Calculated properties

ScInO3 in P63/mmc (on the lattice of ScGaO3) was studied in r²SCAN, where its hole effective mass (harmonic mean over directions) equals 1.259 mₑ.